Calculated properties

Within HSE, a pair made of a vacant nitrogen site and substitutional zinc on the aluminum site in wurtzite aluminum nitride (charge +1, spin 1/2, about Cs symmetry, nucleus: Al with 3 N at 1.82 to 1.83 Å, 3.53 Å from the atom with the most spin) (remark: the isotropic part lacks core polarization) is found to have an isotropic component of the aluminum-27 hyperfine interaction of -2.09 MHz and a ²⁷Al dipolar hyperfine coupling b (A∥ = a_iso + 2b) of 5.32 MHz.